compound & space group & functional & result \\
\hline
Zr$_{2}$TiAgO & P4/mmm & r²SCAN & resistivity–mean free path product along the worst axis 23.8 ×10⁻¹⁶ Ω m² \\
Y2Au4Ga5 & Fmmm & r²SCAN & resistivity–mean free path product along the worst axis 23.8 ×10⁻¹⁶ Ω m² \\
Ta$_{2}$VPt$_{3}$ & Pmma & r²SCAN & resistivity–mean free path product along the worst axis 25.0 ×10⁻¹⁶ Ω m² \\
Zr$_{2}$NbPt & P4/mmm & r²SCAN & resistivity–mean free path product along the worst axis 11.3 ×10⁻¹⁶ Ω m² \\
Ba$_{2}$Mg$_{4}$In$_{3}$Sn & P$\bar{4}$m2 & r²SCAN & resistivity–mean free path product along the worst axis 39.2 ×10⁻¹⁶ Ω m² \\
SrRh$_{2}$GaGe & P4/nmm & r²SCAN & resistivity–mean free path product along the worst axis 23.1 ×10⁻¹⁶ Ω m² \\
SrCuSb & I4$_{1}$md & r²SCAN+rVV10 & resistivity–mean free path product along the worst axis 475 ×10⁻¹⁶ Ω m² \\
Mg$_{6}$In$_{3}$Al & P$\bar{3}$m1 & r²SCAN & resistivity–mean free path product along the worst axis 12.1 ×10⁻¹⁶ Ω m² \\
FeRh$_{5}$ & Cmmm & r²SCAN & resistivity–mean free path product along the worst axis 11.2 ×10⁻¹⁶ Ω m² \\
Hf$_{2}$ZrN$_{2}$ & R$\bar{3}$m & r²SCAN & resistivity–mean free path product along the worst axis 25.3 ×10⁻¹⁶ Ω m² \\
Sc$_{2}$In$_{2}$S & R$\bar{3}$m & r²SCAN & resistivity–mean free path product along the worst axis 24.5 ×10⁻¹⁶ Ω m² \\
MoCo$_{2}$ & Cmcm & r²SCAN & resistivity–mean free path product along the worst axis 30.7 ×10⁻¹⁶ Ω m² \\
Sc5Ni6Al & Immm & r²SCAN & resistivity–mean free path product along the worst axis 13.3 ×10⁻¹⁶ Ω m² \\
VCo$_{4}$Ga$_{5}$ & P4/mmm & r²SCAN & resistivity–mean free path product along the worst axis 42.3 ×10⁻¹⁶ Ω m² \\
Nb$_{2}$Ni$_{2}$Al & Cmmm & r²SCAN & resistivity–mean free path product along the worst axis 22.6 ×10⁻¹⁶ Ω m² \\
NpMn$_{2}$Ge$_{2}$ & I4/mmm & r²SCAN & resistivity–mean free path product along the worst axis 58.9 ×10⁻¹⁶ Ω m² \\
Pt$_{12}$Ga$_{3}$Ge & P4/mmm & r²SCAN & resistivity–mean free path product along the worst axis 21.9 ×10⁻¹⁶ Ω m² \\
Cr3Ru & P4/mmm & r²SCAN & resistivity–mean free path product along the worst axis 16.4 ×10⁻¹⁶ Ω m²; transport spin polarization 26 % \\
NiTi$_{3}$Te$_{6}$ & R$\bar{3}$ & r²SCAN & resistivity–mean free path product along the worst axis 52.4 ×10⁻¹⁶ Ω m²; transport spin polarization -15 % \\
Y$_{2}$Ni$_{2}$Ag$_{3}$ & Cmmm & r²SCAN & resistivity–mean free path product along the worst axis 19.7 ×10⁻¹⁶ Ω m² \\
MgNi$_{2}$Zn$_{2}$ & P4/mbm & r²SCAN & resistivity–mean free path product along the worst axis 14.9 ×10⁻¹⁶ Ω m² \\
Y$_{2}$Au$_{5}$Al$_{3}$ & Cmc2$_{1}$ & r²SCAN & resistivity–mean free path product along the worst axis 47.2 ×10⁻¹⁶ Ω m² \\
ZrZnAl & P$\bar{6}$m2 & r²SCAN & resistivity–mean free path product along the worst axis 31.9 ×10⁻¹⁶ Ω m² \\
ScZr$_{12}$Zn$_{3}$ & P4/mmm & r²SCAN & resistivity–mean free path product along the worst axis 26.4 ×10⁻¹⁶ Ω m² \\
Ag$_{2}$InAl$_{2}$ & P4/mbm & r²SCAN & resistivity–mean free path product along the worst axis 13.4 ×10⁻¹⁶ Ω m² \\
TiNbAu$_{4}$ & P4/mmm & r²SCAN & resistivity–mean free path product along the worst axis 12.6 ×10⁻¹⁶ Ω m²; transport spin polarization -1 % \\
Sr$_{2}$Ge & P6$_{3}$/mmc & r²SCAN & resistivity–mean free path product along the worst axis 375 ×10⁻¹⁶ Ω m² \\
La$_{2}$Ag$_{2}$GeSi & P3m1 & r²SCAN & resistivity–mean free path product along the worst axis 285 ×10⁻¹⁶ Ω m² \\
SrMg4Pt2 & P42/mnm & r²SCAN & resistivity–mean free path product along the worst axis 17.6 ×10⁻¹⁶ Ω m² \\
La$_{8}$CoPdPt$_{2}$ & P2/m & r²SCAN & resistivity–mean free path product along the worst axis 46.7 ×10⁻¹⁶ Ω m²; transport spin polarization -13 % \\
YMgZr$_{2}$N & P4/mmm & r²SCAN & resistivity–mean free path product along the worst axis 16.9 ×10⁻¹⁶ Ω m² \\
Ca2In5Bi5 & C2/m & r²SCAN+rVV10 & resistivity–mean free path product along the worst axis 78.3 ×10⁻¹⁶ Ω m² \\